* C13H14N2O2 (P-1, #2): hybrid DFT (HSE06) calculated Eg (direct) 4.42 eV, calculated band-gap energy (incl. SOC) 4.40 eV
* Cs3Np3SnSe8 (R-3m, #166): r²SCAN+rVV10 principal component of the electric field gradient at the cesium site -12.5 ×10²¹ V/m², quadrupole asymmetry parameter for cesium 0.53, magnitude of CQ(Cs) 1.03 MHz, frequency of the uppermost Cs NQR line 0.215 MHz, principal component of the electric field gradient at the tin site -1.05 ×10²¹ V/m², quadrupole asymmetry parameter for tin 0.00